YBO2Se (space group Cmc2_1, #36) | hybrid DFT (HSE06) | longest distance from O to its first shell of neighbours: 1.388 Å
SrCuTeO6 (space group P-31c) | BEEF-vdW | theoretical band gap: 0.00 eV
Ti2WGe2 (space group P4/mbm, #127) | hybrid DFT (HSE06) | formation energy: -0.54 eV per atom
LiGe2P3 (space group Imm2, #44) | PET-OMAD-S (machine-learned potential) | volume: 20.1 Å³ per atom
SrAl2TiO6 (space group R32) | hybrid DFT (HSE06) | theoretical band gap: 3.04 eV
Cs2MgCdAg2S4 (space group C222) | SevenNet-0+D3(BJ) (machine-learned potential) | lowest optical phonon at the zone centre (negative if imaginary): 27.39 cm⁻¹
tetragonal scheelite LuNbO4, biaxial ε∥ = +0.8%, (001) plane | DFT (r2SCAN) | theoretical band gap: 4.17 eV
ordered Sn0.5Ge0.5Se0.25Te0.75 (space group Pm, #6), -1.6% axial strain in the [010] direction | r2SCAN0 | theoretical smallest direct gap: 1.826 eV
K2NaZrOF5 (space group I4mm) | DFT-PBEsol (remark: doubtful) | hole mass (harmonic mean over directions): 5.725 m_e
FeNb2S6 (space group Cm, #8), +1.6% strain along the [010] axis, no transverse cell relaxation | r2SCAN+rVV10 (remark: doubtful) | electron effective mass: 0.54 electron masses
Sc3S4 (space group C2/m, #12), biaxial ε∥ = -2.25%, (010) plane | PET-OMat-S (machine-learned potential) | energy relative to the unstrained cell: 9.633 meV/atom | mean in-plane stress, positive in tension: -3.508 GPa
Mg3MoN4 (space group Pmn21), +1.5% biaxial strain in the (010) plane | hybrid DFT (HSE06) | lattice constant a: 6.811 Å | lattice constant b: 5.730 Å | lattice constant c: 5.303 Å | density: 3.609 g/cm³ | mean distance to the nearest neighbour: 1.936 Å | shortest distance from Mo to its first shell of neighbours: 1.838 Å
ordered In0.6Al0.4P0.6As0.4 (space group R3m, #160), biaxial ε∥ = -1.2%, (0001) plane | hybrid DFT (HSE06) | volume: 24.1 Å³ per atom
Sr3TiGeO7 (space group I4mm) | DFT-PBEsol | hole mass (harmonic mean over directions): 1.470 m_e
Mg2HfO4 (space group C2/m) | DFT (r2SCAN) | mean distance from the Hf site to its 6 nearest neighbours: 2.095 Å
Pb3Ti2SnO9 (space group Cm, #8), -4.5% strain along the [001] axis, no transverse cell relaxation | revTPSS | electron effective mass: 1.30 electron masses